rev-vdW-DF2//r2SCAN+rVV10 run on EtOH adsorbed on amorphous Al2O3 with 7.2 OH per nm², coverage 0.90 per nm², intact (remark: not checked against measurements; one small patch, and a learned potential made the glass; the surface is metastable, as it has a lower form) finished: adsorption energy E_ads (negative = exothermic) = -1.03 eV
r2SCAN+rVV10 run on AlMeCl2 adsorbed on α-cristobalite SiO2(101) with 4.9 single silanols per nm², coverage 0.61 per nm², intact (remark: this method missed its lab check; counts from the monomer, though the vapour can be largely dimers) finished: adsorption energy E_ads (negative = exothermic) = -1.62 eV
optB88-vdW//rev-vdW-DF2 run on Si-terminated hexagonal MoSi2(10-11) with adsorbed SiCl3OH (remark: the same calculation in rev-vdW-DF2 missed its lab check) finished: E_ads (negative if bound) = -0.66 eV, ΔE_form (ref. H2O(g), SiH4(g), HCl(g), H2(g)) = -4.06 eV
rev-vdW-DF2 run on HCl adsorbed on Ir(111) precovered with 5.8 CO per nm², 1.03 nm² cell (remark: this method missed its lab check on clean surfaces) finished: E_ads (negative if bound) = -0.26 eV